| compound | case | theory | remark | result |
|---|---|---|---|---|
| amorphous Si2N2O with 1.7 NH2, 3.4 OH and 3.4 NH per nm² | reaction GeH4 → GeH3* + H* (with the H going to the surface's N or O, opening one of the surface's Si-N bonds), 1.18 nm² cell, gas at 10 Pa | transition-state theory on optB88-vdW//r²SCAN+rVV10 | r2SCAN+rVV10 missed its lab check on sticking probabilities; an unconfirmed saddle; its edge-sharing tetrahedra may be unusually reactive; one patch of a glass that a learned potential made; the product can fall back, so it assumes a further step that takes 1 s; the slab has a lower form; with estimated vibrations | log10 of the net rate per site in s⁻¹, ignoring competing reactions (150 °C) -15.4; log10 of the net rate per site in s⁻¹, ignoring competing reactions (250 °C) -12.2; log10 of the net rate per site in s⁻¹, ignoring competing reactions (350 °C) -10.8; log10 of the net rate per site in s⁻¹, ignoring competing reactions (450 °C) -11.0 |
| OH-terminated a-MoO3 (4.1 OH/nm²) as a model for molybdenum native oxide | reaction Mo(CO)6 → Mo(CO)5* + CO, cell footprint 1.46 nm², gas pressure set to 10 Pa | transition-state theory on optB88-vdW//r²SCAN+rVV10 | r2SCAN+rVV10 missed its lab check on sticking probabilities; from a constrained structure, not a true saddle; one patch of a glass that a learned potential made; with estimated vibrations | log10 of the net rate per site in s⁻¹, ignoring competing reactions (150 °C) -6.7; log10 of the net rate per site in s⁻¹, ignoring competing reactions (250 °C) -5.5; log10 of the net rate per site in s⁻¹, ignoring competing reactions (350 °C) -4.6; log10 of the net rate per site in s⁻¹, ignoring competing reactions (450 °C) -4.0 |
| α-cristobalite SiO2(101) (Si-H coverage 4.9 nm⁻²) | reaction MoOCl4 → MoOCl4* (with its Mo=O added across a bond of the surface's Si, which opens), cell footprint 1.63 nm², gas pressure set to 10 Pa | transition-state theory on r²SCAN+rVV10 | this method missed its lab check on sticking probabilities; the product can fall back, so it assumes a further step that takes 1 s; with estimated vibrations | log10 of the net rate per site in s⁻¹, ignoring competing reactions (150 °C) -20.2; log10 of the net rate per site in s⁻¹, ignoring competing reactions (250 °C) -19.0; log10 of the net rate per site in s⁻¹, ignoring competing reactions (350 °C) -18.1; log10 of the net rate per site in s⁻¹, ignoring competing reactions (450 °C) -17.5 |
| amorphous TiO2 with 4.1×10¹⁴ OH/cm² | reaction O-[C3H9Si]* + Hf(NMe2)4 → O-Hf(NMe2)3* + [C3H9Si]NMe2 (Hf(NMe2)4 = tetrakis(dimethylamido)hafnium) at a full inhibitor layer of (dimethylamino)trimethylsilane (bound by SiMe3(NMe2) + H* → SiC3H9* + C2H7N; 3.4 per nm²), less one molecule per cell,, cell footprint 1.46 nm², gas pressure set to 10 Pa | transition-state theory on rev-vdW-DF2//r²SCAN+rVV10 | not checked against measurements; an unconfirmed saddle; one patch of a glass that a learned potential made; with estimated vibrations | log10 of the net rate per site in s⁻¹, ignoring competing reactions (150 °C) -22.2; log10 of the net rate per site in s⁻¹, ignoring competing reactions (250 °C) -19.1; log10 of the net rate per site in s⁻¹, ignoring competing reactions (350 °C) -17.0 |
| clean ruthenium (0001) surface | reaction HfCp2Cl2 → Hf(C5H5)2Cl* + Cl* (HfCp2Cl2 = dichlorobis(cyclopentadienyl)hafnium) at a full inhibitor layer of acetic acid (bound by AcOH → C2H3O2* + ½ H2; 7.6 per nm²), cell footprint 1.57 nm², gas pressure set to 10 Pa | transition-state theory on r²SCAN+rVV10 | not checked against measurements; a surface atom is drawn up, over an unknown barrier; an inhibitor lifts off the surface, over an unknown barrier; from a constrained structure, not a true saddle; includes a rearrangement of the surface; the final products' energy is unknown; the inhibitors move aside, over an unknown barrier; with estimated vibrations | log10 of the net rate per site in s⁻¹, ignoring competing reactions (150 °C) -48.7; log10 of the net rate per site in s⁻¹, ignoring competing reactions (250 °C) -39.8; log10 of the net rate per site in s⁻¹, ignoring competing reactions (350 °C) -33.8 |
| amorphous Al2O3 with 7.2 OH per nm² | reaction O-H* + RuCpEt(CO)2 → O-RuEt(CO)2* + CpH (RuCpEt(CO)2 = dicarbonyl(cyclopentadienyl)(ethyl)ruthenium), 1.11 nm² cell, gas at 10 Pa | transition-state theory on r²SCAN+rVV10 | this method missed its lab check on sticking probabilities; a higher saddle may lie on the way; includes a surface proton's move; one patch of a glass that a learned potential made; the slab has a lower form | log10 of the net rate per site in s⁻¹, ignoring competing reactions (150 °C) -4.8; log10 of the net rate per site in s⁻¹, ignoring competing reactions (250 °C) -4.3; log10 of the net rate per site in s⁻¹, ignoring competing reactions (350 °C) -3.9; log10 of the net rate per site in s⁻¹, ignoring competing reactions (450 °C) -3.6 |
| clean molybdenum (110) surface | reaction MoCp2H2 → MoH(C5H5)2* + H* (MoCp2H2 = bis(cyclopentadienyl)dihydridomolybdenum) at a full inhibitor layer of acetic acid (bound by AcOH → C2H3O* + O* + ½ H2; 3.9 per nm²), cell footprint 1.54 nm², gas pressure set to 10 Pa | transition-state theory on r²SCAN+rVV10 | not checked against measurements; a higher saddle may lie on the way; a spectator ligand has slipped on or left its metal; assumes that the H is carried off; with estimated vibrations | log10 of the net rate per site in s⁻¹, ignoring competing reactions (150 °C) 1.2; log10 of the net rate per site in s⁻¹, ignoring competing reactions (250 °C) 0.7; log10 of the net rate per site in s⁻¹, ignoring competing reactions (350 °C) 0.4 |
| amorphous HfO2 with 6.7 OH per nm² | reaction [C5H7O2]* + Hf(OtBu)4 → OtBu* + [C5H7O2]Hf(OtBu)3* (Hf(OtBu)4 = tetrakis(tert-butoxo)hafnium) at a full inhibitor layer of acetylacetone (enol) (bound by Hacac + OH* → C5H7O2* + H2O; 3.3 per nm²), less one molecule per cell,, 1.19 nm² cell, gas at 10 Pa | transition-state theory on r²SCAN+rVV10 | not checked against measurements; an unconfirmed saddle; crowded by its periodic images; one patch of a glass that a learned potential made; the product can fall back, so it assumes a further step that takes 1 s; with estimated vibrations | log10 of the net rate per site in s⁻¹, ignoring competing reactions (150 °C) -22.5; log10 of the net rate per site in s⁻¹, ignoring competing reactions (250 °C) -22.3; log10 of the net rate per site in s⁻¹, ignoring competing reactions (350 °C) -22.2 |
| H-capped silicon (100)-(2×1) surface, one H on each atom of the dimers | reaction HfCp2Me2 → Hf(C5H5)2Me* + Me* (opening one of the surface's Si-Si bonds; HfCp2Me2 = bis(cyclopentadienyl)dimethylhafnium), cell footprint 1.18 nm², gas pressure set to 10 Pa | transition-state theory on rev-vdW-DF2//r²SCAN+rVV10 | this method missed its lab check on sticking probabilities; a lower path may exist; with estimated vibrations | log10 of the net rate per site in s⁻¹, ignoring competing reactions (150 °C) -21.5; log10 of the net rate per site in s⁻¹, ignoring competing reactions (250 °C) -17.8; log10 of the net rate per site in s⁻¹, ignoring competing reactions (350 °C) -15.3; log10 of the net rate per site in s⁻¹, ignoring competing reactions (450 °C) -13.6 |
| amorphous Si3N4 surface with 4.3 NH2 nm⁻² and 4.3 NH nm⁻² | reaction N-H* + Ru(EtCp)2 → N-Ru(EtCp)* + EtCpH (Ru(EtCp)2 = bis(ethylcyclopentadienyl)ruthenium) at a full inhibitor layer of butyltrihydroxysilane (bound by Si(nBu)(OH)3 + NH2* → SiC4H11O3* + NH3; 3.4 per nm²), cell footprint 1.16 nm², gas pressure set to 10 Pa | transition-state theory on ωB97M-V//r²SCAN+rVV10 | not checked against measurements; from a constrained structure, not a true saddle; its edge-sharing tetrahedra may be unusually reactive; one patch of a glass that a learned potential made; the final products' energy is unknown; the slab has a lower form; with estimated vibrations | log10 of the net rate per site in s⁻¹, ignoring competing reactions (150 °C) -68.3; log10 of the net rate per site in s⁻¹, ignoring competing reactions (250 °C) -55.5; log10 of the net rate per site in s⁻¹, ignoring competing reactions (350 °C) -46.8 |
| clean tungsten (110) surface | reaction HfI4 → HfI3* + I* at a full inhibitor layer of butanal (bound by butanal → C4H7O* + ½ H2; 4.0 per nm²), cell footprint 1.48 nm², gas pressure set to 10 Pa | transition-state theory on rev-vdW-DF2//r²SCAN+rVV10 | not checked against measurements; from a constrained structure, not a true saddle; the inhibitors move aside, over an unknown barrier; the product can fall back, so it assumes a further step that takes 1 s; with estimated vibrations | log10 of the net rate per site in s⁻¹, ignoring competing reactions (150 °C) -22.6; log10 of the net rate per site in s⁻¹, ignoring competing reactions (250 °C) -19.9; log10 of the net rate per site in s⁻¹, ignoring competing reactions (350 °C) -18.9 |
| bare TiN(100) surface | reaction Mo(MeCp)(CO)2(NO) → Mo(MeCp)(CO)2* + NO* (Mo(MeCp)(CO)2(NO) = dicarbonyl(methylcyclopentadienyl)(nitrosyl)molybdenum), cell footprint 1.16 nm², gas pressure set to 10 Pa | transition-state theory on r²SCAN+rVV10 | this method missed its lab check on sticking probabilities; a structure isn't fully relaxed; the product can fall back, so it assumes a further step that takes 1 s; with estimated vibrations | log10 of the net rate per site in s⁻¹, ignoring competing reactions (150 °C) -11.0; log10 of the net rate per site in s⁻¹, ignoring competing reactions (250 °C) -8.8; log10 of the net rate per site in s⁻¹, ignoring competing reactions (350 °C) -7.3; log10 of the net rate per site in s⁻¹, ignoring competing reactions (450 °C) -6.3 |
| amorphous Ta2O5 with 4.7×10¹⁴ OH/cm² | reaction O-H* + Ru(tmm)(CO)3 → O-Ru(CO)3(tmm·H)* (Ru(tmm)(CO)3 = tricarbonyl(trimethylenemethane)ruthenium) at a full inhibitor layer of trimethoxy(propyl)silane (bound by Si(nPr)(OMe)3 + H* → SiC5H13O2* + CH4O; 1.6 per nm²), less one molecule per cell,, cell footprint 1.27 nm², gas pressure set to 10 Pa | transition-state theory on ωB97M-V//r²SCAN+rVV10 | not checked against measurements; one patch of a glass that a learned potential made; the product can fall back, so it assumes a further step that takes 1 s; the slab has a lower form; with estimated vibrations | log10 of the net rate per site in s⁻¹, ignoring competing reactions (150 °C) -9.0; log10 of the net rate per site in s⁻¹, ignoring competing reactions (250 °C) -7.4; log10 of the net rate per site in s⁻¹, ignoring competing reactions (350 °C) -7.0 |
| amorphous WO3 with 4.1 × 10¹⁴ OH/cm² (model of W native oxide) | reaction O-H* + MoOCl4 → O-MoCl4(OH)*, cell footprint 1.46 nm², gas pressure set to 10 Pa | transition-state theory on r²SCAN+rVV10 | this method missed its lab check on sticking probabilities; one patch of a glass that a learned potential made; other bonds change too; the product can fall back, so it assumes a further step that takes 1 s; the saddle may be that of another motion; with estimated vibrations | log10 of the net rate per site in s⁻¹, ignoring competing reactions (150 °C) -11.1; log10 of the net rate per site in s⁻¹, ignoring competing reactions (250 °C) -11.7; log10 of the net rate per site in s⁻¹, ignoring competing reactions (350 °C) -12.1; log10 of the net rate per site in s⁻¹, ignoring competing reactions (450 °C) -12.4 |
| hydroxylated monoclinic ZrO2(-111), with 4.5 bridging OH per nm² | reaction MoOF4 → MoOF3* + F*, 1.33 nm² cell, gas at 10 Pa | transition-state theory on ωB97M-V//r²SCAN+rVV10 | r2SCAN+rVV10 missed its lab check on sticking probabilities; includes a rearrangement of the surface; the product can fall back, so it assumes a further step that takes 1 s; with estimated vibrations | log10 of the net rate per site in s⁻¹, ignoring competing reactions (150 °C) -16.7; log10 of the net rate per site in s⁻¹, ignoring competing reactions (250 °C) -13.5; log10 of the net rate per site in s⁻¹, ignoring competing reactions (350 °C) -11.4; log10 of the net rate per site in s⁻¹, ignoring competing reactions (450 °C) -9.9 |
| clean copper (111) surface | reaction Ru(tmm)(CO)3 → Ru(tmm)(CO)2* + CO* (Ru(tmm)(CO)3 = tricarbonyl(trimethylenemethane)ruthenium) at a full inhibitor layer of acetylacetone (enol) (bound by Hacac → C5H7O2* + ½ H2; 2.7 per nm²), cell footprint 1.48 nm², gas pressure set to 10 Pa | transition-state theory on rev-vdW-DF2//r²SCAN+rVV10 | not checked against measurements; from a constrained structure, not a true saddle; the inhibitors move aside, over an unknown barrier; the product can fall back, so it assumes a further step that takes 1 s; the top may be a constrained point on the way into the layer; with estimated vibrations | log10 of the net rate per site in s⁻¹, ignoring competing reactions (150 °C) -11.6; log10 of the net rate per site in s⁻¹, ignoring competing reactions (250 °C) -11.0; log10 of the net rate per site in s⁻¹, ignoring competing reactions (350 °C) -11.3 |